Calculated properties

Within BLYP, europium manganite (Pnma) is found to have a C33 of 245 GPa, a C44 of 84.1 GPa and a C66 of 91.8 GPa.

NaI (Fm-3m) was studied in PBE0, where its C33 equals 31.6 GPa, its C44 equals 7.5 GPa and its C66 equals 7.5 GPa. Experimentally, NaI (Fm-3m) has a C44 of 7.4 GPa (295 K).

Within PBE0, titanium nitride is found to have a C33 of 641 GPa, a C44 of 187 GPa and a C66 of 187 GPa. Measurements on TiN (Fm-3m) find a C44 of 163 GPa (cubic).

cubic barium stannate (Pm-3m) was studied in DFT-PBE, where its C33 equals 251 GPa, its C44 equals 89.7 GPa and its C66 equals 89.7 GPa.

Within r²SCANh, ulexite (NaCaB5O6(OH)6·5H2O) is found to have a C33 of 67.0 GPa, a C44 of 18.3 GPa and a C66 of 13.1 GPa.

chalcopyrite ZnSnAs2 (I-42d) was studied in DFT-PBE, where its C33 equals 81.8 GPa, its C44 equals 40.0 GPa and its C66 equals 40.0 GPa.

C15 Laves phase TaV2 was studied in revPBE, where its C33 equals 247 GPa, its C44 equals 28.1 GPa and its C66 equals 28.1 GPa.

hexagonal tantalum diboride was studied in BEEF-vdW, where its C33 equals 444 GPa, its C44 equals 212 GPa and its C66 equals 227 GPa.

hauerite (manganese disulfide) was studied in revTPSS, where its C33 equals 116 GPa, its C44 equals 34.7 GPa and its C66 equals 34.7 GPa.

Within rev-vdW-DF2, manganese bismuth telluride (R-3m) is found to have a C33 of 40.6 GPa, a C44 of 23.3 GPa and a C66 of 21.9 GPa.

Within revPBE, cadmium silicon phosphide chalcopyrite is found to have a C33 of 95.4 GPa, a C44 of 51.9 GPa and a C66 of 48.1 GPa.

half-Heusler GdPdBi was studied in r²SCAN+rVV10, where its C33 equals 145 GPa, its C44 equals 42.0 GPa and its C66 equals 42.0 GPa.